[PBEsol] Nb2 O8 Ta1 V1 [#35], neutral v_O defect (site 4 of 4), 24-atom cell: density of states within about 0.4 eV of the Fermi energy = 0.452 states/eV per atom, spin polarisation near the Fermi level = 29.06 %, total spin moment per cell = 5.792 Bohr magnetons, highest spin magnetic moment among all atomic sites = 1.622 Bohr magnetons
[HSE06] Hf1 O2 [#29], (100) face, 10.5 Å film (remark: doubtful: the cells may differ in a second way, such as a distortion that only some of them made, so their differences needn't come from the stated change): calculated VBM–CBM gap = 5.6 eV; vs experimental value: bulk Hf1 O2 (phase not stated): band gap = 5.68 eV (approximate value)